First-principles data

## BaRhIn2 (Cmcm)
r²SCAN results
resistivity at 300 K with current parallel to a: 23 uOhm cm
ρ_b(300 K): 51 uOhm cm
ρ (I ∥ c) at 300 K: 27 uOhm cm

## ordered ZnSiSb0.5As1.5 (C2, no. 5)
HSE06 + spin-orbit coupling results
intrinsic σ/τ along the most conductive axis at 900 K: 0.0015 ×10¹⁸ per Ω m s
second-highest principal conductivity over scattering time at 900 K without doping: 0.0015 ×10¹⁸ per Ω m s
undoped conductivity-to-relaxation-time ratio in the third most conductive principal direction at 900 K: 0.0013 ×10¹⁸ per Ω m s

## TaY3O7 (P-1, no. 2), n-type conduction
r²SCAN + spin-orbit coupling results
Seebeck coefficient at 300 K and a carrier concentration of 1e+18 cm⁻³: -648 μV/K
Seebeck coefficient at 300 K and a carrier concentration of 1e+19 cm⁻³: -450 μV/K
Seebeck coefficient at 300 K and a carrier concentration of 1e+20 cm⁻³: -252 μV/K
Seebeck coefficient at 300 K and a carrier concentration of 1e+21 cm⁻³: -76 μV/K

## Al2ZnO4 spinel, n-type conduction
r²SCAN + spin-orbit coupling results
Seebeck coefficient at 600 K and a carrier concentration of 1e+18 cm⁻³: -457 μV/K
Seebeck coefficient at 600 K and a carrier concentration of 1e+19 cm⁻³: -263 μV/K
Seebeck coefficient at 600 K and a carrier concentration of 1e+20 cm⁻³: -100 μV/K

## GaCoLa3S7 (P63, no. 173)
r²SCAN results
remark: without LO-TO splitting
highest optical phonon frequency at Γ: 379 1/cm

## CdBF5 (C2/c, no. 15)
r²SCAN results
remark: has imaginary modes
most negative phonon frequency: -21 1/cm
maximum phonon wavenumber: 1160 1/cm
frequency of the highest longitudinal optical (LO) mode at the Γ point: 1160 1/cm

## rocksalt LaAs (Fm-3m, no. 225)
r²SCAN+rVV10 results
average on-site harmonic force constant for lanthanum: 108 N/m
average on-site harmonic force constant for arsenic: 88 N/m

## AuGe2S2 (C2/m, no. 12), hole transport
r²SCAN + spin-orbit coupling results
remark: The undoped crystal's own electrons and holes change the coefficient by 10 μV/K or more up to 10²¹ per cm³ at 300 K, up to 10²¹ at 600 K and up to 10²¹ at 900 K, and the second set's often at heavier doping and lower temperature too. Those values hang on the overlap, and on giving electrons and holes the same relaxation time. r2SCAN can close a real gap. HSE06 gives these bands no gap
Seebeck coefficient at 300 K and a carrier concentration of 1e+18 cm⁻³: 20 μV/K
Seebeck coefficient at 300 K and a carrier concentration of 1e+19 cm⁻³: 20 μV/K
Seebeck coefficient at 300 K and a carrier concentration of 1e+20 cm⁻³: 20 μV/K
Seebeck coefficient at 300 K and a carrier concentration of 1e+21 cm⁻³: 12 μV/K

## La2CrO2Se2 (P-1)
r²SCAN results
average on-site harmonic force constant for lanthanum: 157 N/m
average on-site harmonic force constant for chromium: 138 N/m
average on-site harmonic force constant for oxygen: 152 N/m
average on-site harmonic force constant for selenium: 73 N/m

## Cu2Mg2Sr3As4 (P-3m1, no. 164)
r²SCAN results
√⟨u²⟩ per Cartesian component for Sr at 298 K: 0.092 Å
√⟨u²⟩ per Cartesian component for Mg at 298 K: 0.094 Å
√⟨u²⟩ per Cartesian component for Cu at 298 K: 0.101 Å
√⟨u²⟩ per Cartesian component for As at 298 K: 0.086 Å

## SmKCs2Cl6 (Fm-3m, no. 225), hole transport
r²SCAN + spin-orbit coupling results
(S²σ/τ)_max at T = 300 K: 20 ×10¹⁰ W/(m K² s)
(S²σ/τ)_max at T = 600 K: 24 ×10¹⁰ W/(m K² s)
(S²σ/τ)_max at T = 900 K: 24 ×10¹⁰ W/(m K² s)

## NbAlO4 (P2/c, no. 13), n-type conduction
r²SCAN + spin-orbit coupling results
(S²σ/τ)_max at T = 300 K: 14 ×10¹⁰ W/(m K² s)
(S²σ/τ)_max at T = 600 K: 32 ×10¹⁰ W/(m K² s)
(S²σ/τ)_max at T = 900 K: 38 ×10¹⁰ W/(m K² s)

## Ag2InGaS4 (I-4)
r²SCAN results
Δa/a_0 in percent at a ΔV/V_0 of 1%: 0.30
percent change in lattice parameter c per 1% change in volume: 0.40

## InPdSm (P-62m, no. 189)
r²SCAN results
ρ(300 K): 69.0 uOhm cm

## Lu2SiO5 (P21/c)
HSE results
high-frequency dielectric constant ε_∞: 3.34
refractive index: 1.83
birefringence magnitude: 0.023
reflectivity below the band gap: 0.086
high-frequency polarizability α_∞: 10.2 Å³ per formula unit
measured: Lu2SiO5 (C2/c): refractive index 1.82 (mean index)

## Mg2CaSbAs (P3m1, no. 156)
r²SCAN and r²SCAN+rVV10 results
ordinary refractive index: 2.877
n_c: 2.945

## Ba3MgPtO6 (R-3c), electrons
r²SCAN + spin-orbit coupling results
remark: The electrons are so heavy that they may hop rather than move in bands, which the calculation assumes
(S²σ/τ)_max at T = 300 K: 9.8 ×10¹⁰ W/(m K² s)
(S²σ/τ)_max at T = 600 K: 11 ×10¹⁰ W/(m K² s)
(S²σ/τ)_max at T = 900 K: 9.8 ×10¹⁰ W/(m K² s)

## Pd2CoTe2 (Ibam, no. 72)
r²SCAN results
formation energy from the elements: -0.23 eV atom⁻¹

## hexagonal K2GeF6 (P63mc, no. 186)
r²SCAN results
position of the strongest Raman peak: 611 1/cm
percentage of the total Raman spectral area in the strongest line: 64
Raman scattering efficiency of the most intense mode: 34 ×10⁻⁹ per cm per sr
Raman scattering efficiency integrated over the whole spectrum: 53 ×10⁻⁹ per cm per sr
average electronic permittivity ε_el: 1.99

## dolomite-type SrSn(BO3)2 (R-3)
r²SCAN results
remark: without LO-TO splitting
highest optical phonon frequency at Γ: 1241 1/cm

## AlMnNd3S7 (P63, no. 173)
r²SCAN results
√⟨u²⟩ per Cartesian component for Nd at 0 K: 0.037 Å
√⟨u²⟩ per Cartesian component for Mn at 0 K: 0.049 Å
√⟨u²⟩ per Cartesian component for Al at 0 K: 0.051 Å
√⟨u²⟩ per Cartesian component for S at 0 K: 0.052 Å

## BaAu2SnS4 (I222), holes
r²SCAN + spin-orbit coupling results
remark: The undoped crystal's own electrons and holes change the coefficient by 10 μV/K or more up to 10¹⁸ per cm³ at 900 K, and the second set's often at heavier doping and lower temperature too. Those values hang on the gap, and on giving electrons and holes the same relaxation time. r2SCAN usually makes a gap too narrow. HSE06 gives these bands a gap of 1.46 eV
Seebeck coefficient at 600 K and a carrier concentration of 1e+18 cm⁻³: 534 μV/K
Seebeck coefficient at 600 K and a carrier concentration of 1e+19 cm⁻³: 338 μV/K
Seebeck coefficient at 600 K and a carrier concentration of 1e+20 cm⁻³: 154 μV/K
Seebeck coefficient at 600 K and a carrier concentration of 1e+21 cm⁻³: 37 μV/K

## Cu3Si (Pmmn, no. 59)
r²SCAN results
maximum phonon wavenumber: 323 1/cm
centroid of the phonon DOS: 185 1/cm
Debye temperature from the first moment of the phonon density of states: 355 K
maximum phonon gap width Δω_max: 18 1/cm
E_ZPE: 34.4 meV/atom
c_v at 298 K: 0.424 kJ/(kg K)

## Fe3AlC (R-3m)
r²SCAN results
phonon contribution to the Helmholtz free energy (T = 50 K): 58 meV/atom
phonon contribution to the Helmholtz free energy (T = 100 K): 57 meV/atom
phonon contribution to the Helmholtz free energy (T = 200 K): 46 meV/atom
phonon contribution to the Helmholtz free energy (T = 298 K): 27 meV/atom
phonon contribution to the Helmholtz free energy (T = 600 K): -68 meV/atom
phonon contribution to the Helmholtz free energy (T = 1000 K): -251 meV/atom